Computed values

Within PET-OMat-S (machine-learned potential), Ta4WC5 (Immm) is found to have a shear modulus (Hill average) of 172.3 GPa and a Young's modulus (Hill average) of 441.0 GPa.
Within DFT (PBEsol), a Bi substitutional on Si (Bi_Si) (site 1 of 2) in HfZrSi2O8 (I-4m2, No. 119) (1-in-6 replacement) is found to have a net spin moment of the cell of 1 μB and a largest spin moment on one atom of 0.252 μB.